According to r²SCAN+rVV10, Ba3SrCa2S6 [C2/m] has a mean Bader charge (Ba) of 1.44 e, a mean Bader charge (Sr) of 1.52 e, a mean Bader charge (Ca) of 1.54 e and a mean Bader charge (S) of -1.49 e.
At the r²SCAN level, Ba2CuSi [Amm2] shows a mean Bader charge (Ba) of 1.01 e, a mean Bader charge (Cu) of -0.84 e and a mean Bader charge (Si) of -1.19 e.
According to r²SCAN, CaCuSe$_3$Y [Cmcm, no. 63] has a mean Bader charge (Ca) of 1.53 e, a mean Bader charge (Y) of 1.94 e, a mean Bader charge (Cu) of 0.27 e and a mean Bader charge (Se) of -1.25 e.
According to r²SCAN, NP$_3$Sc$_8$Se$_4$ [R$\bar{3}$m, no. 166] has a mean Bader charge (Sc) of 1.67 e, a mean Bader charge (P) of -1.92 e, a mean Bader charge (N) of -2.02 e and a mean Bader charge (Se) of -1.40 e.
At the r²SCAN+rVV10 level, Cs$_3$P$_2$Pt [C2/c, no. 15] shows a mean Bader charge (Cs) of 0.71 e, a mean Bader charge (Pt) of -0.83 e and a mean Bader charge (P) of -0.65 e.
At the r²SCAN+rVV10 level, Y3Bi2As [P-3m1] shows a mean Bader charge (Y) of 1.74 e, a mean Bader charge (Bi) of -1.66 e and a mean Bader charge (As) of -1.89 e.
At the r²SCAN level, IrMnTi$_2$ [Fm$\bar{3}$m, no. 225] shows a mean Bader charge (Ti) of 1.44 e, a mean Bader charge (Mn) of -0.45 e and a mean Bader charge (Ir) of -2.42 e.
At the r²SCAN level, Rb4HfO4 [P-1] shows a mean Bader charge (Rb) of 0.82 e, a mean Bader charge (Hf) of 2.42 e and a mean Bader charge (O) of -1.43 e.
At the r²SCAN level, Sc4Pd2AuGa [R-3m] shows a mean Bader charge (Sc) of 1.58 e, a mean Bader charge (Pd) of -1.63 e, a mean Bader charge (Au) of -1.85 e and a mean Bader charge (Ga) of -1.21 e.
According to r²SCAN, InRh$_5$Y$_4$ [P4/mmm, no. 123] has a mean Bader charge (Y) of 1.61 e, a mean Bader charge (Rh) of -1.39 e and a mean Bader charge (In) of 0.52 e.
At the r²SCAN+U level, Cr2SnGeO8 [C2/m] shows a mean Bader charge (Cr) of 2.11 e, a mean Bader charge (Sn) of 2.63 e, a mean Bader charge (Ge) of 2.57 e and a mean Bader charge (O) of -1.18 e.
According to r²SCAN, Ag$_2$F$_6$Se [P4$_2$/mnm, no. 136] has a mean Bader charge (Ag) of 0.84 e, a mean Bader charge (Se) of 2.32 e and a mean Bader charge (F) of -0.67 e.
At the r²SCAN level, F$_6$SnZr [Fm$\bar{3}$m, no. 225] shows a mean Bader charge (Zr) of 2.89 e, a mean Bader charge (Sn) of 1.75 e and a mean Bader charge (F) of -0.77 e.
At the r²SCAN+rVV10 level, Ba$_2$Bi$_2$Mn$_2$O [P6$_3$/mmc, no. 194] shows a mean Bader charge (Ba) of 1.34 e, a mean Bader charge (Mn) of 0.78 e, a mean Bader charge (Bi) of -1.43 e and a mean Bader charge (O) of -1.39 e.
According to r²SCAN, Hf$_2$Mn$_3$W [R$\bar{3}$m, no. 166] has a mean Bader charge (Hf) of 1.34 e, a mean Bader charge (W) of -1.04 e and a mean Bader charge (Mn) of -0.55 e.
At the r²SCAN+rVV10 level, PdRuSb$_6$ [C2/m, no. 12] shows a mean Bader charge (Ru) of -0.50 e, a mean Bader charge (Pd) of -0.55 e and a mean Bader charge (Sb) of 0.18 e.
According to r²SCAN+U+rVV10, Cl$_8$Hg$_2$KMn [P$\bar{1}$, no. 2] has a mean Bader charge (K) of 0.89 e, a mean Bader charge (Hg) of 0.93 e, a mean Bader charge (Mn) of 1.60 e and a mean Bader charge (Cl) of -0.54 e.
According to r²SCAN, Al$_3$CuMg [Pnma, no. 62] has a mean Bader charge (Mg) of 1.51 e, a mean Bader charge (Cu) of -3.17 e and a mean Bader charge (Al) of 0.55 e.
At the r²SCAN+rVV10 level, Br$_7$CsK$_2$Pb$_2$ [Imm2, no. 44] shows a mean Bader charge (Cs) of 0.90 e, a mean Bader charge (K) of 0.82 e, a mean Bader charge (Pb) of 1.19 e and a mean Bader charge (Br) of -0.70 e.
At the r²SCAN+rVV10 level, FIrS [R3m, no. 160] shows a mean Bader charge (Ir) of 0.81 e, a mean Bader charge (S) of -0.12 e and a mean Bader charge (F) of -0.69 e.
At the r²SCAN+rVV10 level, BrFHg$_3$ [Imm2, no. 44] shows a mean Bader charge (Hg) of 0.41 e, a mean Bader charge (Br) of -0.49 e and a mean Bader charge (F) of -0.73 e.
According to r²SCAN+rVV10, C9H11FN2O3 [P-1] has a mean Bader charge (C) of 0.66 e, a mean Bader charge (H) of 0.09 e, a mean Bader charge (O) of -1.22 e, a mean Bader charge (N) of -1.29 e and a mean Bader charge (F) of -0.68 e.
According to r²SCAN, AlPd$_{24}$Y$_8$ [Pm$\bar{3}$m, no. 221] has a mean Bader charge (Y) of 1.76 e, a mean Bader charge (Pd) of -0.67 e and a mean Bader charge (Al) of 1.91 e.
According to r²SCAN, Zr5Si4 [P41212] has a mean Bader charge (Zr) of 1.31 e and a mean Bader charge (Si) of -1.63 e.
According to r²SCAN, AgSc$_2$Se [Cmcm, no. 63] has a mean Bader charge (Sc) of 1.58 e, a mean Bader charge (Ag) of -1.60 e and a mean Bader charge (Se) of -1.55 e.
According to r²SCAN+U, K2CoO3 [Cmcm] has a mean Bader charge (K) of 0.84 e, a mean Bader charge (Co) of 1.62 e and a mean Bader charge (O) of -1.10 e.
At the r²SCAN level, Sr3GdRhO6 [R-3c] shows a mean Bader charge (Sr) of 1.58 e, a mean Bader charge (Gd) of 1.99 e, a mean Bader charge (Rh) of 1.18 e and a mean Bader charge (O) of -1.32 e.
According to r²SCAN, OTi$_6$ [P$\bar{3}$1m, no. 162] has a mean Bader charge (Ti) of 0.25 e and a mean Bader charge (O) of -1.50 e.
According to r²SCAN, Cu$_2$Pd$_3$Rh [P4/mmm, no. 123] has a mean Bader charge (Rh) of 0.09 e, a mean Bader charge (Pd) of -0.19 e and a mean Bader charge (Cu) of 0.24 e.
According to r²SCAN+U, K2SrNpO4 [P2/m] has a mean Bader charge (K) of 0.81 e, a mean Bader charge (Sr) of 1.55 e, a mean Bader charge (Np) of 2.39 e and a mean Bader charge (O) of -1.39 e.
According to r²SCAN, In$_2$O$_8$Rh$_3$ [C2/m, no. 12] has a mean Bader charge (In) of 1.96 e, a mean Bader charge (Rh) of 1.46 e and a mean Bader charge (O) of -1.04 e.
According to r²SCAN, AlCsH$_6$Mg [Imma, no. 74] has a mean Bader charge (Cs) of 0.83 e, a mean Bader charge (Mg) of 1.67 e, a mean Bader charge (Al) of 2.36 e and a mean Bader charge (H) of -0.81 e.